Simulation summary

[r²SCAN+rVV10] Na2Li2SrP2 (R-3m): calculated Kane energy parameter of the lowest vertical band-to-band transition = 2.28 eV, calculated blueshift of the optical absorption onset from the electronic band gap = 0.53 eV
[DFT (r2SCAN)] InSn2F5 (P-1): calculated Kane energy parameter of the lowest vertical band-to-band transition = 1.90 eV
[r²SCAN+rVV10] Na4BaAsP (R3m): calculated Kane energy parameter of the lowest vertical band-to-band transition = 7.25 eV
[DFT (r2SCAN)] zircon scandium orthovanadate: calculated Kane energy parameter of the lowest vertical band-to-band transition = 0.00 eV
[r²SCAN+rVV10] CsBaAs (P4/nmm): calculated Kane energy parameter of the lowest vertical band-to-band transition = 0.00 eV
[DFT (r2SCAN)] CaCdO2 (I41/amd): calculated Kane energy parameter of the lowest vertical band-to-band transition = 3.47 eV
[r²SCAN+rVV10] In2ZrBr6 (R-3): calculated Kane energy parameter of the lowest vertical band-to-band transition = 0.32 eV
[DFT (r2SCAN)] SrGa2SbH2 (Cm): calculated Kane energy parameter of the lowest vertical band-to-band transition = 13.40 eV, calculated blueshift of the optical absorption onset from the electronic band gap = 0.05 eV
[DFT (r2SCAN)] RbLaO2 (R-3m): calculated Kane energy parameter of the lowest vertical band-to-band transition = 0.48 eV
[r²SCAN+rVV10] P8S3 (R3): calculated Kane energy parameter of the lowest vertical band-to-band transition = 0.27 eV
[r²SCAN+rVV10] Cs4BeSb2 (R-3m): calculated Kane energy parameter of the lowest vertical band-to-band transition = 0.00 eV, calculated blueshift of the optical absorption onset from the electronic band gap = 0.38 eV
[DFT (r2SCAN)] CaGa2SbH2 (P1): calculated Kane energy parameter of the lowest vertical band-to-band transition = 7.31 eV, calculated blueshift of the optical absorption onset from the electronic band gap = 0.30 eV